Simulation summary

PBEsol ΔSCF on r2SCAN geometries run on monoclinic InGaZnO4 (P2/m), vacancy-vacancy pair (Vac_In–Vac_O), Ga and Zn ordered in rows, charge -1, on the O site with 1 Zn at 1.98 Å and 3 In at 2.15 to 2.17 Å and the In site with 6 O at 2.15 to 2.21 Å, atom: O with 1 Zn at 1.88 Å and 2 In at 2.06 Å, 2.4 Å from the defect (remark: such values missed their lab check) finished: ΔE_B(O 1s) relative to the same site in the perfect lattice = -1.34 eV, O 1s XPS chemical shift vs. the mean of all oxygen sites in the defect-free crystal = -1.57 eV
r2SCAN ΔSCF on HSE06 geometries run on amorphous Al2O3/amorphous InGaZn4O7 heterostructure, O atom (bonded to 3 Zn at 1.91 to 2.06 Å and 1 In at 2.15 Å; 4.7 Å from the defect's centre; 2.8 Å into the amorphous InGaZn4O7 from the interface) at Si on Zn's site with added H (charge +1; 2.6 Å into the amorphous InGaZn4O7 from the interface) in a stack (remark: atoms' shifts narrowly missed their lab check; one small model of the interface; includes a wider rearrangement of the stack) finished: XPS binding-energy shift of O 1s from the same atom's defect-free value = 0.33 eV
HSE06 ΔSCF on r2SCAN+rVV10 geometries run on α-cristobalite SiO2 (101) with a trimethylsiloxy grafting density of 2.4 nm⁻² and a surface OH density of 2.4 nm⁻², O atom (in O2; bonded to O, and to Si of the surface) of reacted O2 (turned into CH3O2 (with CH3 from the slab, on Si)), adsorption density 0.61 nm⁻² (remark: not checked against measurements; one of several forms of this termination; other products may be lower; less sure, as electrons probably drifted into a level that the hole pulls down) finished: O 1s binding energy shift relative to O bonded to 2 H in gas-phase H2O = -1.87 eV
HSE06 ΔSCF run on Si(111)–SiO2 interface, O atom (bonded to 2 Si at 1.62 to 1.63 Å with an angle of 120°; 2.7 Å from the defect's centre; 5.8 Å into the amorphous SiO2 from the interface) at an O vacancy (charge 0; 5.1 Å into the amorphous SiO2 from the interface) in a stack (remark: atoms' shifts narrowly missed their lab check; one small model of the interface) finished: ΔE_B(O 1s) referenced to the average line position inside the a-SiO2 layer without the defect = -0.10 eV
r2SCAN ΔSCF run on a-HfO2 between two TiN(001) contacts (5.2 extra O/nm²), O atom (bonded to 3 Hf at 1.98 to 2.31 Å; 4.9 Å from the defect's centre; 4.4 Å into the amorphous HfO2 from the electrode's outer plane) at an O vacancy (4.2 Å into the amorphous HfO2 from the electrode's outer plane) in a stack (remark: atoms' shifts narrowly missed their lab check; one small model of the interface; the stack has a lower, rebuilt form; includes a wider rearrangement of the stack) finished: XPS binding-energy shift of O 1s from the same atom's defect-free value = 0.72 eV
HSE06 ΔSCF run on Si(001)–Si4O5N2 interface, O atom (bonded to 2 Si at 1.64 Å with an angle of 176°; 1.0 Å from the defect's centre; 1.0 Å into the Si from the interface) at a Si vacancy (charge -2; 0.6 Å into the Si from the interface) in a stack (remark: atoms' shifts narrowly missed their lab check; one small model of the interface; atoms move off their sites) finished: XPS binding-energy shift of O 1s from the same atom's defect-free value = -1.34 eV